When ZrCrSi (I4/mmm, #139) is calculated with r²SCAN, the plasma energy is 3.19 eV, the root-mean-square Fermi velocity is 3.83 ×10⁵ m/s, the ρ0λ product is 19.4 ×10⁻¹⁶ Ω m², the lowest free-carrier plasma energy is 2.40 eV, the plasma frequency along the direction where it is highest is 3.52 eV and the electrical resistivity times electron mean free path (ρ·λ) for transport along the best axis is 15.8 ×10⁻¹⁶ Ω m². We ran r²SCAN on Hf2TiPd4As4 (Pm, #6) and found that its calculated band gap with SOC is 0.00 eV.